Within scalar-relativistic ωB97M-V, an isolated pair of neutral O and Zr atoms (lowest electronic state found, relative to the separate atoms) (remark: not checked against measurements) is found to have an interaction potential at an internuclear distance of 0.15 Å of 10534.4 eV, an interaction potential at an internuclear distance of 0.2 Å of 6189.6 eV, an interaction potential at an internuclear distance of 0.25 Å of 3932.1 eV, an interaction potential at an internuclear distance of 0.3 Å of 2583.3 eV, an interaction potential at an internuclear distance of 0.35 Å of 1756.8 eV and an interaction potential at an internuclear distance of 0.4 Å of 1236.3 eV.
a pair of neutral Na and Mo atoms in vacuum (lowest electronic state found, relative to the separate atoms) was studied in scalar-relativistic r²SCAN (remark: not checked against measurements), where its interaction potential at an internuclear distance of 1.1 Å equals 57.71 eV, its interaction potential at an internuclear distance of 1.2 Å equals 38.89 eV, its interaction potential at an internuclear distance of 1.3 Å equals 26.46 eV, its interaction potential at an internuclear distance of 1.4 Å equals 18.26 eV, its interaction potential at an internuclear distance of 1.5 Å equals 12.77 eV and its interaction potential at an internuclear distance of 1.6 Å equals 8.870 eV.
Within scalar-relativistic MP2, a pair of neutral In and W atoms in vacuum (lowest electronic state found, relative to the separate atoms) (remark: not checked against measurements; lacks spin-orbit coupling, which matters here) is found to have an interaction potential at an internuclear distance of 2 Å of 3.251 eV, an interaction potential at an internuclear distance of 2.2 Å of 0.508 eV, an interaction potential at an internuclear distance of 2.4 Å of -1.395 eV and an interaction potential at an internuclear distance of 2.6 Å of -1.891 eV.
a pair of neutral Te and Ba atoms in vacuum (lowest electronic state found, relative to the separate atoms) was studied in scalar-relativistic MP2 (remark: not checked against measurements), where its interaction potential at an internuclear distance of 1 Å equals 341.4 eV, its interaction potential at an internuclear distance of 1.1 Å equals 231.0 eV, its interaction potential at an internuclear distance of 1.2 Å equals 160.2 eV, its interaction potential at an internuclear distance of 1.3 Å equals 112.9 eV, its interaction potential at an internuclear distance of 1.4 Å equals 80.14 eV and its interaction potential at an internuclear distance of 1.5 Å equals 56.75 eV.
Within scalar-relativistic PBE0, an isolated pair of neutral Kr and Sr atoms (lowest electronic state found, relative to the separate atoms) (remark: not checked against measurements) is found to have an interaction potential at an internuclear distance of 1.3 Å of 69.35 eV, an interaction potential at an internuclear distance of 1.4 Å of 49.55 eV, an interaction potential at an internuclear distance of 1.5 Å of 35.50 eV, an interaction potential at an internuclear distance of 1.6 Å of 25.57 eV, an interaction potential at an internuclear distance of 1.8 Å of 13.32 eV and an interaction potential at an internuclear distance of 2 Å of 6.924 eV.
a pair of neutral As and Hf atoms in vacuum (lowest electronic state found, relative to the separate atoms) was studied in scalar-relativistic ωB97M-V (remark: not checked against measurements), where its interaction potential at an internuclear distance of 0.8 Å equals 478.8 eV and its interaction potential at an internuclear distance of 0.9 Å equals 293.5 eV.
Within scalar-relativistic MP2, a pair of neutral Li and Sb atoms in vacuum (lowest electronic state found, relative to the separate atoms) (remark: not checked against measurements) is found to have an interaction potential at an internuclear distance of 0.35 Å of 893.4 eV, an interaction potential at an internuclear distance of 0.4 Å of 636.7 eV, an interaction potential at an internuclear distance of 0.45 Å of 469.9 eV, an interaction potential at an internuclear distance of 0.5 Å of 357.3 eV, an interaction potential at an internuclear distance of 0.6 Å of 217.2 eV and an interaction potential at an internuclear distance of 0.7 Å of 134.0 eV.
Within scalar-relativistic Hartree-Fock, an isolated pair of neutral Be and Hg atoms (lowest electronic state found, relative to the separate atoms) (remark: not checked against measurements) is found to have an interaction potential at an internuclear distance of 0.15 Å of 9238.1 eV, an interaction potential at an internuclear distance of 0.2 Å of 5120.1 eV, an interaction potential at an internuclear distance of 0.25 Å of 3160.8 eV, an interaction potential at an internuclear distance of 0.3 Å of 2089.1 eV, an interaction potential at an internuclear distance of 0.35 Å of 1429.8 eV and an interaction potential at an internuclear distance of 0.4 Å of 1003.5 eV.
a pair of neutral I and Pt atoms in vacuum (lowest electronic state found, relative to the separate atoms) was studied in scalar-relativistic r²SCAN (remark: not checked against measurements; lacks spin-orbit coupling, which matters here), where its interaction potential at an internuclear distance of 2 Å equals -0.549 eV and its interaction potential at an internuclear distance of 2.2 Å equals -2.668 eV.
an isolated pair of neutral Mn and Ag atoms (lowest electronic state found, relative to the separate atoms) was studied in scalar-relativistic LDA (remark: not checked against measurements), where its interaction potential at an internuclear distance of 2 Å equals -0.463 eV, its interaction potential at an internuclear distance of 2.2 Å equals -1.414 eV and its interaction potential at an internuclear distance of 2.4 Å equals -1.670 eV.
a pair of neutral Al and W atoms in vacuum (lowest electronic state found, relative to the separate atoms) was studied in scalar-relativistic PBE0 (remark: not checked against measurements; lacks spin-orbit coupling, which matters here), where its interaction potential at an internuclear distance of 0.9 Å equals 178.0 eV, its interaction potential at an internuclear distance of 1 Å equals 115.0 eV, its interaction potential at an internuclear distance of 1.1 Å equals 74.03 eV, its interaction potential at an internuclear distance of 1.2 Å equals 47.62 eV, its interaction potential at an internuclear distance of 1.3 Å equals 30.98 eV and its interaction potential at an internuclear distance of 1.4 Å equals 20.38 eV.
a pair of neutral Na and Al atoms in vacuum (lowest electronic state found, relative to the separate atoms) was studied in scalar-relativistic LDA (remark: not checked against measurements), where its interaction potential at an internuclear distance of 0.8 Å equals 92.03 eV, its interaction potential at an internuclear distance of 0.9 Å equals 56.12 eV, its interaction potential at an internuclear distance of 1 Å equals 35.56 eV, its interaction potential at an internuclear distance of 1.1 Å equals 23.51 eV, its interaction potential at an internuclear distance of 1.2 Å equals 16.20 eV and its interaction potential at an internuclear distance of 1.3 Å equals 11.58 eV.
an isolated pair of neutral He and Be atoms (lowest electronic state found, relative to the separate atoms) was studied in scalar-relativistic CCSD(T) (remark: not checked against measurements), where its interaction potential at an internuclear distance of 1.2 Å equals 2.565 eV, its interaction potential at an internuclear distance of 1.3 Å equals 2.092 eV, its interaction potential at an internuclear distance of 1.4 Å equals 1.743 eV, its interaction potential at an internuclear distance of 1.5 Å equals 1.462 eV, its interaction potential at an internuclear distance of 1.6 Å equals 1.223 eV and its interaction potential at an internuclear distance of 1.8 Å equals 0.833 eV.
Within scalar-relativistic Hartree-Fock, an isolated pair of neutral N and La atoms (lowest electronic state found, relative to the separate atoms) (remark: not checked against measurements) is found to have an interaction potential at an internuclear distance of 0.2 Å of 7239.7 eV, an interaction potential at an internuclear distance of 0.25 Å of 4454.1 eV, an interaction potential at an internuclear distance of 0.3 Å of 2939.3 eV, an interaction potential at an internuclear distance of 0.35 Å of 2047.6 eV, an interaction potential at an internuclear distance of 0.4 Å of 1468.7 eV and an interaction potential at an internuclear distance of 0.45 Å of 1067.7 eV.
Within scalar-relativistic r²SCAN, a pair of neutral F and Ar atoms in vacuum (lowest electronic state found, relative to the separate atoms) (remark: not checked against measurements) is found to have an interaction potential at an internuclear distance of 2.4 Å of -0.094 eV.
Within scalar-relativistic ωB97M-V, a pair of neutral Mg and P atoms in vacuum (lowest electronic state found, relative to the separate atoms) (remark: not checked against measurements) is found to have an interaction potential at an internuclear distance of 0.125 Å of 9281.0 eV, an interaction potential at an internuclear distance of 0.15 Å of 6841.7 eV, an interaction potential at an internuclear distance of 0.2 Å of 4028.1 eV, an interaction potential at an internuclear distance of 0.25 Å of 2534.5 eV, an interaction potential at an internuclear distance of 0.3 Å of 1687.7 eV and an interaction potential at an internuclear distance of 0.35 Å of 1185.2 eV.
an isolated pair of neutral Ga and Pb atoms (lowest electronic state found, relative to the separate atoms) was studied in scalar-relativistic ωB97M-V (remark: not checked against measurements), where its interaction potential at an internuclear distance of 0.35 Å equals 8812.9 eV, its interaction potential at an internuclear distance of 0.4 Å equals 6073.1 eV, its interaction potential at an internuclear distance of 0.45 Å equals 4299.2 eV, its interaction potential at an internuclear distance of 0.5 Å equals 3075.8 eV, its interaction potential at an internuclear distance of 0.6 Å equals 1624.9 eV and its interaction potential at an internuclear distance of 0.7 Å equals 922.7 eV.
a pair of neutral V and In atoms in vacuum (lowest electronic state found, relative to the separate atoms) was studied in scalar-relativistic PBE0 (remark: not checked against measurements), where its interaction potential at an internuclear distance of 1.2 Å equals 67.73 eV, its interaction potential at an internuclear distance of 1.3 Å equals 45.19 eV, its interaction potential at an internuclear distance of 1.4 Å equals 30.20 eV, its interaction potential at an internuclear distance of 1.5 Å equals 20.28 eV, its interaction potential at an internuclear distance of 1.6 Å equals 13.62 eV and its interaction potential at an internuclear distance of 1.8 Å equals 5.549 eV.
a pair of neutral H and Ga atoms in vacuum (lowest electronic state found, relative to the separate atoms) was studied in scalar-relativistic ωB97M-V (remark: not checked against measurements), where its interaction potential at an internuclear distance of 0.6 Å equals 39.95 eV, its interaction potential at an internuclear distance of 0.7 Å equals 23.82 eV, its interaction potential at an internuclear distance of 0.8 Å equals 13.86 eV, its interaction potential at an internuclear distance of 0.9 Å equals 7.504 eV, its interaction potential at an internuclear distance of 1 Å equals 3.418 eV and its interaction potential at an internuclear distance of 1.1 Å equals 0.800 eV.
Within scalar-relativistic Hartree-Fock, a pair of neutral Rb and Lu atoms in vacuum (lowest electronic state found, relative to the separate atoms) (remark: not checked against measurements) is found to have an interaction potential at an internuclear distance of 0.8 Å of 549.5 eV, an interaction potential at an internuclear distance of 0.9 Å of 346.1 eV, an interaction potential at an internuclear distance of 1 Å of 224.5 eV, an interaction potential at an internuclear distance of 1.1 Å of 150.0 eV, an interaction potential at an internuclear distance of 1.2 Å of 102.3 eV and an interaction potential at an internuclear distance of 1.3 Å of 71.01 eV.
Within scalar-relativistic r²SCAN, an isolated pair of neutral As and Pt atoms (lowest electronic state found, relative to the separate atoms) (remark: not checked against measurements; lacks spin-orbit coupling, which matters here) is found to have an interaction potential at an internuclear distance of 1.8 Å of -0.905 eV and an interaction potential at an internuclear distance of 2 Å of -3.421 eV.
Within scalar-relativistic ωB97M-V, an isolated pair of neutral Na and Mg atoms (lowest electronic state found, relative to the separate atoms) (remark: not checked against measurements) is found to have an interaction potential at an internuclear distance of 2.4 Å of 0.725 eV, an interaction potential at an internuclear distance of 2.6 Å of 0.363 eV, an interaction potential at an internuclear distance of 2.8 Å of 0.152 eV and an interaction potential at an internuclear distance of 3 Å of 0.036 eV.
Within scalar-relativistic MP2, a pair of neutral La and Tl atoms in vacuum (lowest electronic state found, relative to the separate atoms) (remark: not checked against measurements) is found to have an interaction potential at an internuclear distance of 0.45 Å of 6683.2 eV, an interaction potential at an internuclear distance of 0.5 Å of 4853.3 eV, an interaction potential at an internuclear distance of 0.6 Å of 2680.5 eV, an interaction potential at an internuclear distance of 0.8 Å of 946.7 eV, an interaction potential at an internuclear distance of 0.9 Å of 591.7 eV and an interaction potential at an internuclear distance of 1 Å of 374.4 eV.
Within scalar-relativistic Hartree-Fock, an isolated pair of neutral Se and Re atoms (lowest electronic state found, relative to the separate atoms) (remark: not checked against measurements; lacks spin-orbit coupling, which matters here) is found to have an interaction potential at an internuclear distance of 1 Å of 205.2 eV, an interaction potential at an internuclear distance of 1.1 Å of 132.5 eV, an interaction potential at an internuclear distance of 1.2 Å of 86.37 eV, an interaction potential at an internuclear distance of 1.3 Å of 56.13 eV, an interaction potential at an internuclear distance of 1.4 Å of 36.09 eV and an interaction potential at an internuclear distance of 1.5 Å of 23.10 eV.